Crystal  System  Theory  Remark  E_t − E_V (0/-1, o-Hf0.5Zr0.5O2) [eV]
O vacancy with added H near the interface of orthorhombic Hf0.5Zr0.5O2(100) on amorphous SiO2  in orthorhombic Hf0.5Zr0.5O2, 0.7 Å from interface 1  HISS  one site in one model; one charge is only metastable; the same calculation in HSE06 missed its lab check  6.64